PBE0-D3(BJ) gives the gas-phase reaction [CuEt]2 → 2 CuEt (remark: not checked against measurements; the dimer is a loose pair) a ΔH_diss at 298 K of 108.4 kJ/mol and a ΔrS(298 K, 1 bar) of 179 J/(mol K).

ωB97M(2)//PBE0-D3(BJ) gives the gas-phase reaction [TaF5]2 → 2 TaF5 (remark: not checked against measurements) a ΔH_diss at 298 K of 114.3 kJ/mol.

r2SCAN-D4//PBE0-D3(BJ) gives the gas-phase reaction [AlH2F]2 → 2 AlH2F (remark: not checked against measurements) a ΔH_diss at 298 K of 188.3 kJ/mol.

r2SCAN-D4//PBE0-D3(BJ) gives the gas-phase reaction [CdBr2]2 → 2 CdBr2 (remark: not checked against measurements) a ΔH_diss at 298 K of 89.5 kJ/mol.

PBE0-D3(BJ) predicts that the gas-phase reaction [B(OSiMe3)3]2 → 2 B(OSiMe3)3 (remark: not checked against measurements; the dimer is a loose pair) has a ΔH_diss at 298 K of 37.9 kJ/mol and a ΔrS(298 K, 1 bar) of 210 J/(mol K).

CCSD(T)//PBE0-D3(BJ) predicts that the gas-phase reaction [Al(SiH3)3]2 → 2 Al(SiH3)3 (remark: not checked against measurements) has a ΔH_diss at 298 K of 103.2 kJ/mol.

optB88-vdW//PBE0-D3(BJ) predicts that the gas-phase reaction Sc2Br6 → 2 ScBr3 (remark: not checked against measurements) has a heat of dissociation at 298 K of 186.5 kJ/mol.

CCSD(T)//PBE0-D3(BJ) predicts that the gas-phase reaction [GaH2(SMe)]2 → 2 GaH2(SMe) (remark: not checked against measurements) has a ΔH_diss at 298 K of 146.4 kJ/mol.